{"formula": "AgCu₃Pt₂", "sg": "P3m1", "xc": "DFT (LDA)", "remark": "doubtful: it includes the strain energy of another functional's geometry", "heat of formation [eV/atom]": -0.04}
{"formula": "Pd₂B", "sg": "P6₃/mmc", "xc": "DFT (LDA)", "heat of formation [eV/atom]": -0.16}
{"formula": "HfTiSi", "sg": "P-62m", "xc": "mBEEF", "heat of formation [eV/atom]": -0.72}
{"formula": "MgScPt", "sg": "Cmcm", "xc": "DFT-r2SCAN", "heat of formation [eV/atom]": -0.96}